The (001) face of CuInSiTe4 (I-4) (a half-occupied layer of Si termination above 2 Te) was studied in r²SCAN+rVV10, where its averaged surface energy E_surf equals 0.55 J m-2, its empty surface state depth below EC equals 0.20 eV and its mean surface stress (fxx + fyy)/2 (tension positive) equals 0.9 N/m.

Within r²SCAN+rVV10, the (010) face of LaY5Sb6 (lanthanum yttrium antimonide) (C2/m) (LaYSb2 termination above Y2Sb2 and, on the other side, Y2Sb2 termination above Y2Sb2) is found to have an averaged surface energy E_surf of 1.25 J m-2 and a mean surface stress (fxx + fyy)/2 (tension positive) of 1.0 N/m.

Within r²SCAN, the (001) face of YBi2Cu2O4Se2 (I4/mmm) (Se termination above 2 Cu and, on the other side, Bi termination above 2 O) is found to have an averaged surface energy E_surf of 0.59 J m-2 and a mean surface stress (fxx + fyy)/2 (tension positive) of -0.8 N/m.

Within r²SCAN+rVV10, the (0001) face of 6R-tantalum diselenide (R3m) (Se termination above Ta, Se and Se and, on the other side, Se termination above Ta) is found to have an averaged surface energy E_surf of 0.21 J m-2, a cleavage energy Ecl of 26.2 meV/Å² and a mean surface stress (fxx + fyy)/2 (tension positive) of -0.1 N/m.